Simulation summary

With r²SCAN+U, we obtain for the (011) facet of orthorhombic FeAlRh2O6 (Pmma) a surface energy σ of 2.01 J/m². With r²SCAN+D4, we obtain for the (0001) surface of CdC2Br2 (P-3m1) a surface energy σ of 0.08 J/m².